{"compound": "low-density a-InGaZnO4 model with ρ = 5.53 g·cm⁻³", "system": "O atom (neighbours Ga at 1.83 Å (which has 4 O), In at 2.14 Å (6 O), Zn at 2.15 Å (4 O), In at 2.59 Å (5 O)), melt-quench model no. 7, without defects, 1 eV smearing, energy calibration from the experimental ZnO peak position", "method": "r2SCAN with a full core hole", "remark": "such values missed their lab check; a learned potential made the glass", "O K-edge absorption threshold (taken at a cross-section of 0.25 Mb) [eV]": 531.79, "E_centroid (O K-edge XAS, 528–548 eV) [eV]": 538.16, "photon energy of the 1st of 3 absorption maxima at the oxygen K edge [eV]": 533.5, "O K-edge photoabsorption peak location (no. 2 of 3) [eV]": 535.7, "position of the 3rd of 3 oxygen K-edge X-ray absorption peaks [eV]": 542.8}
{"compound": "amorphous indium zinc oxide with an atomic In:Zn ratio of 1:3", "system": "O atom (neighbours Zn at 1.95 Å (which has 4 O), Zn at 1.97 Å (4 O), Zn at 2.08 Å (5 O), Zn at 2.12 Å (5 O)), lower-energy rearrangement of defect-free quenched sample 7, with a broadening of 1 eV, photon energies calibrated to the peak measured for ZnO", "method": "LAK with a full core hole on r2SCAN geometries", "remark": "such values missed their lab check; a learned potential made the glass", "O K-edge absorption threshold (taken at a cross-section of 0.25 Mb) [eV]": 531.52, "E_centroid (O K-edge XAS, 528–548 eV) [eV]": 538.52, "photon energy of the 1st of 2 absorption maxima at the oxygen K edge [eV]": 534.0, "O K-edge photoabsorption peak location (no. 2 of 2) [eV]": 540.2}
{"compound": "amorphous Ga-Zn oxide (Ga:Zn = 2:1)", "system": "O atom (neighbours Ga at 1.83 Å (which has 4 O), Ga at 1.89 Å (5 O), Zn at 1.94 Å (4 O)), defect-free, quenched sample 6, 1 eV broadening, energy scale calibrated to ZnO's measured peak", "method": "r2SCAN with a full core hole", "remark": "such values missed their lab check; a learned potential made the glass", "O K-edge absorption threshold (taken at a cross-section of 0.25 Mb) [eV]": 532.81, "E_centroid (O K-edge XAS, 528–548 eV) [eV]": 538.76, "photon energy of the 1st of 2 absorption maxima at the oxygen K edge [eV]": 534.5, "O K-edge photoabsorption peak location (no. 2 of 2) [eV]": 544.7}
{"compound": "amorphous In-Ga oxide (In:Ga = 1:5)", "system": "O atom (neighbours Ga at 1.89 Å (which has 5 O), Ga at 1.95 Å (6 O), Ga at 2.02 Å (5 O)), defect-free, quenched sample 8, 1 eV broadening, energy scale calibrated to ZnO's measured peak", "method": "LAK with a full core hole on r2SCAN geometries", "remark": "such values missed their lab check; a learned potential made the glass", "O K-edge absorption threshold (taken at a cross-section of 0.25 Mb) [eV]": 532.09, "E_centroid (O K-edge XAS, 528–548 eV) [eV]": 538.80, "photon energy of the 1st of 4 absorption maxima at the oxygen K edge [eV]": 534.1, "O K-edge photoabsorption peak location (no. 2 of 4) [eV]": 536.6, "position of the 3rd of 4 oxygen K-edge X-ray absorption peaks [eV]": 539.3, "X-ray absorption peak energy E_p (O K edge, 4th of 4 peaks) [eV]": 544.4}
{"compound": "amorphous gallium zinc oxide with an atomic Ga:Zn ratio of 1:2", "system": "O atom (neighbours Ga at 1.84 Å (which has 4 O), Zn at 1.92 Å (4 O), Zn at 1.92 Å (4 O)), melt-quench model no. 6, without defects, 1 eV smearing, energy calibration from the experimental ZnO peak position", "method": "r2SCAN with half a core hole", "remark": "such values missed their lab check; a learned potential made the glass", "O K-edge absorption threshold (taken at a cross-section of 0.25 Mb) [eV]": 532.05, "E_centroid (O K-edge XAS, 528–548 eV) [eV]": 538.99, "O K-edge absorption peak energy (single peak) [eV]": 538.7}
{"compound": "amorphous indium zinc oxide with an atomic In:Zn ratio of 5:1", "system": "O atom (neighbours Zn at 2.05 Å (which has 5 O), In at 2.14 Å (5 O), In at 2.17 Å (6 O), In at 2.17 Å (5 O); 3.39 Å from the defect) at an O vacancy (charge +2; the missing O was bonded to 3 In and 1 Zn; nearest metals Zn at 1.3 Å, In at 2.3 Å, In at 2.4 Å, In at 2.9 Å and Zn at 3.2 Å), 1 eV smearing, energy calibration from the experimental ZnO peak position", "method": "r2SCAN with half a core hole", "remark": "such values missed their lab check; a learned potential made the glass; includes a lasting rearrangement of the glass", "O K-edge absorption threshold (taken at a cross-section of 0.25 Mb) [eV]": 531.36, "E_centroid (O K-edge XAS, 528–548 eV) [eV]": 538.39, "photon energy of the 1st of 4 absorption maxima at the oxygen K edge [eV]": 533.0, "O K-edge photoabsorption peak location (no. 2 of 4) [eV]": 535.4, "position of the 3rd of 4 oxygen K-edge X-ray absorption peaks [eV]": 536.9, "X-ray absorption peak energy E_p (O K edge, 4th of 4 peaks) [eV]": 540.1}
{"compound": "amorphous indium gallium oxide with an atomic In:Ga ratio of 2:1", "system": "O atom (neighbours In at 2.08 Å (which has 5 O), In at 2.18 Å (6 O), In at 2.18 Å (6 O), In at 2.25 Å (6 O)), melt-quench model no. 4, without defects, 1 eV smearing, energy calibration from the experimental ZnO peak position", "method": "LAK with a full core hole on r2SCAN geometries", "remark": "such values missed their lab check; a learned potential made the glass", "O K-edge absorption threshold (taken at a cross-section of 0.25 Mb) [eV]": 532.23, "E_centroid (O K-edge XAS, 528–548 eV) [eV]": 537.85, "photon energy of the 1st of 2 absorption maxima at the oxygen K edge [eV]": 534.0, "O K-edge photoabsorption peak location (no. 2 of 2) [eV]": 537.2}
{"compound": "amorphous indium gallium oxide with an atomic In:Ga ratio of 1:2", "system": "O atom (neighbours Ga at 1.80 Å (which has 4 O), In at 2.10 Å (5 O), In at 2.31 Å (6 O)), melt-quench model no. 8, without defects, 1 eV smearing, energy calibration from the experimental ZnO peak position", "method": "LAK with a full core hole on r2SCAN geometries", "remark": "such values missed their lab check; a learned potential made the glass", "O K-edge absorption threshold (taken at a cross-section of 0.25 Mb) [eV]": 531.85, "E_centroid (O K-edge XAS, 528–548 eV) [eV]": 538.31, "photon energy of the 1st of 3 absorption maxima at the oxygen K edge [eV]": 533.5, "O K-edge photoabsorption peak location (no. 2 of 3) [eV]": 537.3, "position of the 3rd of 3 oxygen K-edge X-ray absorption peaks [eV]": 543.1}
{"compound": "amorphous mixed oxide of indium, gallium and zinc in the atomic proportions 2:1:3", "system": "O atom (neighbours Ga at 1.93 Å (which has 5 O), Zn at 1.96 Å (4 O), Zn at 2.07 Å (5 O), In at 2.30 Å (6 O)), melt-quench model no. 5, without defects, 1 eV smearing, energy calibration from the experimental ZnO peak position", "method": "r2SCAN with a full core hole", "remark": "such values missed their lab check; a learned potential made the glass", "O K-edge absorption threshold (taken at a cross-section of 0.25 Mb) [eV]": 532.09, "E_centroid (O K-edge XAS, 528–548 eV) [eV]": 538.68, "photon energy of the 1st of 4 absorption maxima at the oxygen K edge [eV]": 534.0, "O K-edge photoabsorption peak location (no. 2 of 4) [eV]": 537.5, "position of the 3rd of 4 oxygen K-edge X-ray absorption peaks [eV]": 539.8, "X-ray absorption peak energy E_p (O K edge, 4th of 4 peaks) [eV]": 543.4}
{"compound": "amorphous gallium zinc oxide with an atomic Ga:Zn ratio of 1:1", "system": "O atom (of a hydroxyl; neighbours Ga at 1.83 Å (which has 4 O), Zn at 2.00 Å (4 O); H at 1.035 Å; 1.04 Å from the defect) at interstitial H (charge +1; as a hydroxyl; nearest metals Ga at 2.3 Å, Zn at 2.3 Å, Ga at 2.4 Å, Ga at 2.6 Å and Zn at 2.8 Å), 1 eV smearing, energy calibration from the experimental ZnO peak position", "method": "r2SCAN with a full core hole", "remark": "such values missed their lab check; a learned potential made the glass", "O K-edge absorption threshold (taken at a cross-section of 0.25 Mb) [eV]": 533.53, "E_centroid (O K-edge XAS, 528–548 eV) [eV]": 539.70, "photon energy of the 1st of 2 absorption maxima at the oxygen K edge [eV]": 537.2, "O K-edge photoabsorption peak location (no. 2 of 2) [eV]": 540.3}
{"compound": "amorphous indium zinc oxide with an atomic In:Zn ratio of 1:2", "system": "O atom (neighbours Zn at 2.00 Å (which has 4 O), In at 2.09 Å (5 O), In at 2.21 Å (6 O), Zn at 2.33 Å (5 O)), melt-quench model no. 1, without defects, 1 eV smearing, energy calibration from the experimental ZnO peak position", "method": "r2SCAN with half a core hole", "remark": "such values missed their lab check; a learned potential made the glass", "O K-edge absorption threshold (taken at a cross-section of 0.25 Mb) [eV]": 531.09, "E_centroid (O K-edge XAS, 528–548 eV) [eV]": 538.40, "photon energy of the 1st of 4 absorption maxima at the oxygen K edge [eV]": 534.0, "O K-edge photoabsorption peak location (no. 2 of 4) [eV]": 537.4, "position of the 3rd of 4 oxygen K-edge X-ray absorption peaks [eV]": 539.6, "X-ray absorption peak energy E_p (O K edge, 4th of 4 peaks) [eV]": 545.6}
{"compound": "amorphous indium zinc oxide with an atomic In:Zn ratio of 2:1", "system": "O atom (neighbours In at 2.17 Å (which has 6 O), In at 2.20 Å (3 O), In at 2.23 Å (6 O), In at 2.34 Å (6 O); 3.5 Å from the defect) at an O vacancy (charge 0; the missing O was bonded to 3 In; nearest metals In at 1.7 Å, In at 1.8 Å, In at 2.8 Å, In at 3.3 Å and In at 3.7 Å), 1 eV smearing, energy calibration from the experimental ZnO peak position", "method": "r2SCAN with a full core hole", "remark": "such values missed their lab check; a learned potential made the glass", "O K-edge absorption threshold (taken at a cross-section of 0.25 Mb) [eV]": 530.98, "E_centroid (O K-edge XAS, 528–548 eV) [eV]": 537.95, "photon energy of the 1st of 3 absorption maxima at the oxygen K edge [eV]": 533.2, "O K-edge photoabsorption peak location (no. 2 of 3) [eV]": 536.6, "position of the 3rd of 3 oxygen K-edge X-ray absorption peaks [eV]": 538.6}
{"compound": "amorphous Ga-Zn oxide (Ga:Zn = 1:5)", "system": "O atom (neighbours Zn at 1.85 Å (which has 3 O), Zn at 1.94 Å (4 O), Zn at 1.95 Å (4 O)), defect-free, quenched sample 1, 1 eV broadening, energy scale calibrated to ZnO's measured peak", "method": "LAK with a full core hole on r2SCAN geometries", "remark": "such values missed their lab check; a learned potential made the glass", "O K-edge absorption threshold (taken at a cross-section of 0.25 Mb) [eV]": 531.31, "E_centroid (O K-edge XAS, 528–548 eV) [eV]": 538.38, "photon energy of the 1st of 5 absorption maxima at the oxygen K edge [eV]": 534.3, "O K-edge photoabsorption peak location (no. 2 of 5) [eV]": 538.0, "position of the 3rd of 5 oxygen K-edge X-ray absorption peaks [eV]": 540.1, "X-ray absorption peak energy E_p (O K edge, 4th of 5 peaks) [eV]": 544.2}
{"compound": "amorphous In-Ga-Zn oxide (In:Ga:Zn = 1:4:1)", "system": "O atom (neighbours Ga at 1.85 Å (which has 4 O), Ga at 1.88 Å (4 O), Ga at 1.89 Å (5 O); 3.83 Å from the defect) at an O vacancy (charge +2; the missing O was bonded to 1 In and 2 Ga; nearest metals Ga at 2.1 Å, In at 2.1 Å, Ga at 2.6 Å, Ga at 3.0 Å and In at 3.5 Å), 1 eV broadening, energy scale calibrated to ZnO's measured peak", "method": "r2SCAN with a full core hole", "remark": "such values missed their lab check; a learned potential made the glass", "O K-edge absorption threshold (taken at a cross-section of 0.25 Mb) [eV]": 533.05, "E_centroid (O K-edge XAS, 528–548 eV) [eV]": 539.07, "photon energy of the 1st of 3 absorption maxima at the oxygen K edge [eV]": 535.1, "O K-edge photoabsorption peak location (no. 2 of 3) [eV]": 538.6, "position of the 3rd of 3 oxygen K-edge X-ray absorption peaks [eV]": 543.3}